First-principles data

Calculations on a surface W atom (bonded to 10 W, and to C of the adsorbate; level with the adsorbate-free surface's top heavy atom) beside intact adsorbed aniline on pristine W(110) (0.88 nm⁻² coverage) with RPBE ΔSCF on r2SCAN+rVV10 geometries (remark: its lab check passed, but had no case like this) yield an E_B(W 4f7/2) (E_F = 0, calibrated to one experimental line) of 31.18 eV and a binding energy offset of the tungsten 4f7/2 photoemission peak from the substrate's own peak of -0.21 eV.